{"compound": "CoGaGe2", "space_group": "Cmcm", "method": "r2SCAN", "real permittivity ε′ at 633 nm": 12, "ε″(633 nm)": 29}
{"compound": "Sc6PtP2Se3", "space_group": "C2/m", "method": "r2SCAN", "real permittivity ε′ at 633 nm": 4.0, "ε″(633 nm)": 6.5}
{"compound": "GaRuSr₂N", "space_group": "P4/mmm", "method": "r2SCAN", "real permittivity ε′ at 633 nm": -10, "ε″(633 nm)": 13}
{"compound": "Ga₂Zr₅Si₂", "space_group": "Cmce", "method": "r2SCAN", "real permittivity ε′ at 633 nm": 4.5, "ε″(633 nm)": 20}
{"compound": "Bi₄Pd₁₅Ca", "space_group": "P4/mmm", "method": "r2SCAN", "real permittivity ε′ at 633 nm": -6.9, "ε″(633 nm)": 37}
{"compound": "Sn₂AuZr", "space_group": "P4/nmm", "method": "r2SCAN", "real permittivity ε′ at 633 nm": 1.2, "ε″(633 nm)": 33}
{"compound": "Al₃Zn₃Nb₂", "space_group": "Pmmm", "method": "r2SCAN", "real permittivity ε′ at 633 nm": 8.1, "ε″(633 nm)": 17}
{"compound": "Bi₃YLa₂", "space_group": "P-3m1", "method": "r2SCAN+rVV10", "real permittivity ε′ at 633 nm": 10, "ε″(633 nm)": 11}
{"compound": "PdAgGa4", "space_group": "Fddd", "method": "r2SCAN", "real permittivity ε′ at 633 nm": -8.7, "ε″(633 nm)": 30}
{"compound": "Rh₂RuYC", "space_group": "P4/mmm", "method": "r2SCAN", "real permittivity ε′ at 633 nm": 8.0, "ε″(633 nm)": 26}
{"compound": "Ga₄PdRh₂La", "space_group": "R-3m", "method": "r2SCAN", "real permittivity ε′ at 633 nm": -2.7, "ε″(633 nm)": 15}
{"compound": "Ir₂FeW", "space_group": "Pmmm", "method": "r2SCAN", "real permittivity ε′ at 633 nm": 11, "ε″(633 nm)": 34}
{"compound": "GaIn₃Ir₂Ca₂", "space_group": "Cm", "method": "r2SCAN", "real permittivity ε′ at 633 nm": -2.8, "ε″(633 nm)": 16}
{"compound": "Cu₆HfY", "space_group": "Pmm2", "method": "r2SCAN", "real permittivity ε′ at 633 nm": -3.7, "ε″(633 nm)": 15}
{"compound": "AuSb₂As", "space_group": "R-3m", "method": "r2SCAN", "real permittivity ε′ at 633 nm": -39, "ε″(633 nm)": 18}
{"compound": "IrCu₂O₆", "space_group": "Pnnm", "method": "r2SCAN", "real permittivity ε′ at 633 nm": -4.9, "ε″(633 nm)": 20}
{"compound": "Zn₄PdNiLa₂", "space_group": "Amm2", "method": "r2SCAN", "real permittivity ε′ at 633 nm": 2.6, "ε″(633 nm)": 24}
{"compound": "Sc6Pd5Ag", "space_group": "Immm", "method": "r2SCAN", "real permittivity ε′ at 633 nm": -5.1, "ε″(633 nm)": 5.6}
{"compound": "Ti₆BAs₂", "space_group": "P-62m", "method": "r2SCAN", "real permittivity ε′ at 633 nm": -3.0, "ε″(633 nm)": 24}
{"compound": "Al₆CuPdBa₂", "space_group": "R-3m", "method": "r2SCAN", "real permittivity ε′ at 633 nm": 4.0, "ε″(633 nm)": 23}
{"compound": "AlGa₂RhSc₃Ge₂", "space_group": "Amm2", "method": "r2SCAN", "real permittivity ε′ at 633 nm": 11, "ε″(633 nm)": 20}
{"compound": "AlTa₅P₂", "space_group": "I4/mcm", "method": "r2SCAN", "real permittivity ε′ at 633 nm": 2.5, "ε″(633 nm)": 23}
{"compound": "Cu₂Pt", "space_group": "I4₁/amd", "method": "r2SCAN", "real permittivity ε′ at 633 nm": -12, "ε″(633 nm)": 20}
{"compound": "YFe4Zn", "space_group": "F-43m", "method": "r2SCAN", "real permittivity ε′ at 633 nm": -3.8, "ε″(633 nm)": 18}
{"compound": "ZnCa₂N", "space_group": "Cmcm", "method": "r2SCAN", "real permittivity ε′ at 633 nm": 1.9, "ε″(633 nm)": 13}
{"compound": "PtLaSr₂Ba", "space_group": "P4/mmm", "method": "r2SCAN", "real permittivity ε′ at 633 nm": -2.8, "ε″(633 nm)": 11}
{"compound": "CoYB₄", "space_group": "I4/mmm", "method": "r2SCAN", "real permittivity ε′ at 633 nm": 6.9, "ε″(633 nm)": 25}
{"compound": "In₂Pd₈P", "space_group": "Immm", "method": "r2SCAN", "real permittivity ε′ at 633 nm": -8.1, "ε″(633 nm)": 18}
{"compound": "AuIr₄Ta₅", "space_group": "P4/mmm", "method": "r2SCAN", "real permittivity ε′ at 633 nm": 8.5, "ε″(633 nm)": 14}
{"compound": "Ga₂PdSrSi", "space_group": "Imm2", "method": "r2SCAN", "real permittivity ε′ at 633 nm": 4.6, "ε″(633 nm)": 19}
{"compound": "Al₅Cr₂Hf", "space_group": "I4/mmm", "method": "r2SCAN", "real permittivity ε′ at 633 nm": 4.3, "ε″(633 nm)": 25}
{"compound": "Zn₄RuNi₅", "space_group": "P4/mmm", "method": "r2SCAN", "real permittivity ε′ at 633 nm": -10, "ε″(633 nm)": 23}